First-principles data

| compound | symmetry | case | method | remark | result |
|---|---|---|---|---|---|
| tetragonal SrZn<sub>2</sub>InSi | I4mm | - | DFT (PBEsol) | - | phonon-limited resistivity at 300 K 17.4 μΩ cm |
| MgZn2In2O6 | R3m | +2% biaxial strain in the (11-20) plane, other dimensions held | DFT (r2SCAN) | - | static dielectric constant 12.6 |
| ZnBiI | Cmcm | +0.8% uniaxial strain along [001] | DFT-LDA | without LO-TO splitting | highest zone-center phonon frequency 198 cm-1 |
| trigonal SrH<sub>2</sub>CdO<sub>2</sub>Cl<sub>2</sub> | P3m1 | - | DFT (PBEsol) | - | volume 16.2 Å³/atom |
| cubic Nb<sub>3</sub>Pd | Pm-3n | - | hybrid DFT (HSE06) | - | volume 17.1 Å³/atom |
| trigonal TiMnTe<sub>4</sub> | P-3m1 | +2.25% shear strain between [11-20] and [0001] | PBEsol+DMFT | - | largest lasting moment of a d shell in the paramagnet 3.094 μB; largest instantaneous moment of a d shell 3.328 μB |
| monoclinic FeAsTe | P2<sub>1</sub>/c | -1% uniaxial strain along [010] | PET-OMat-S (machine-learned potential) | - | energy relative to the unstrained cell 1.257 meV/atom; uniaxial stress, positive in tension -2.209 GPa |
| tetragonal Hf<sub>2</sub>Ti<sub>2</sub>C<sub>3</sub> | I4/mmm | on the lattice of Hf2Mo2C3 | r2SCAN+SOC | - | density of states within about 0.2 eV of the Fermi level 0.417 states/eV per atom |
| tetragonal InAl<sub>2</sub>N<sub>3</sub> | I-4m2 | -1.5% uniaxial strain along [110] | DFT (PBEsol) | - | lowest optical phonon at the zone centre (negative if imaginary) 154.5 cm⁻¹; mean lattice thermal conductivity at 300 K 90.63 W/(m K); lattice thermal conductivity across the c axis at 300 K 111.3 W/(m K); mean lattice thermal conductivity at 300 K with a single isotope of each element 91.22 W/(m K) |
| rhombohedral ordered In<sub>1.5</sub>Al<sub>0.5</sub>O<sub>3</sub> | R-3 | - | MACE-MPA-0 (machine-learned potential) | - | shear modulus (Hill average) 68.74 GPa; Young's modulus (Hill average) 180.0 GPa; elastic constant C11 270.5 GPa; elastic constant C12 108.9 GPa; elastic constant C13 110.6 GPa; elastic constant C33 222.6 GPa |
| hexagonal RbScS<sub>2</sub> | P6<sub>3</sub>/mmc | - | DFT (PBEsol) | without LO-TO splitting | highest zone-center phonon frequency 362 cm-1 |
| Mg4CdZnO6 | C2/m | - | optB86b-vdW | doubtful: it includes the strain energy of another functional's geometry | formation energy -2.39 eV/atom |
| tetragonal Ba<sub>3</sub>BeN<sub>2</sub>O | P4/mmm | - | DFT (PBEsol) | - | mean electron effective mass 0.50 m_e |
| LaLuScAg3 | I4/mmm | - | DFT (r2SCAN) | without LO-TO splitting | highest zone-center phonon frequency 181 cm-1 |
| orthorhombic ordered Ga<sub>1.5</sub>Al<sub>0.5</sub>NSb | Cmm2 | on the lattice of Ga3AlN2As2 | DFT (r2SCAN) | - | mean distance to the nearest neighbour 2.077 Å; mean distance from the Sb site to its 4 nearest neighbours 2.486 Å |
| Ti2NbAl9 | Fmmm | - | HSEsol | - | bulk modulus 127 GPa |